When RbOsF6 [No. 166] is calculated with MS-B86bl, the average volume per atom is 19.7 Å^3/atom.
When GdCu2 [No. 74] (+3% (001) biaxial strain) is calculated with HSEsol, the theoretical E_gap is 0.00 eV.